HSE06 predicts that tetragonal Ti2Rh (I4/mmm) ((001) biaxial strain, ε = -2.4%) has a lowest optical phonon at the zone centre (negative if imaginary) of 182.3 cm⁻¹.
PET-MAD-S 1.6 (machine-learned potential) predicts that trigonal Ga3PAsSb (P3m1) has a lowest optical phonon at the zone centre (negative if imaginary) of 37.13 cm⁻¹.
r²SCAN predicts that tetragonal Ga2SiTe (I-42d) (uniaxially strained by -1% along [001]) has a lowest optical phonon at the zone centre (negative if imaginary) of 64.63 cm⁻¹.
BEEF-vdW predicts that CuIn2AsSe2 (I-4m2) (+3% biaxial strain in the (001) plane) has a lowest optical phonon at the zone centre (negative if imaginary) of 43.69 cm⁻¹.
LDA gives trigonal Sr2TeI2 (P-3m1) a lowest optical phonon at the zone centre (negative if imaginary) of 47.23 cm⁻¹.
GGA-PBEsol gives cubic perovskite CsMgCl3 (Pm-3m) a lowest optical phonon at the zone centre (negative if imaginary) of 80.38 cm⁻¹, a mean lattice thermal conductivity at 300 K of 1.442 W/(m K), a mean lattice thermal conductivity at 300 K with a single isotope of each element of 1.461 W/(m K), a mean electronic relative permittivity of 3.097, a long-wavelength refractive index (mean over directions) of 1.760 and a birefringence (extraordinary less ordinary index) of 0.000.
HSE06 predicts that orthorhombic TaSi (Pnma) (+1% [001] uniaxial strain, lateral dimensions fixed) has a lowest optical phonon at the zone centre (negative if imaginary) of 97.98 cm⁻¹.
GGA-PBEsol gives Cs2MgSnTe4 (I-42m) a lowest optical phonon at the zone centre (negative if imaginary) of 40.46 cm⁻¹, a mean electronic relative permittivity of 6.648 and a long-wavelength refractive index (mean over directions) of 2.578.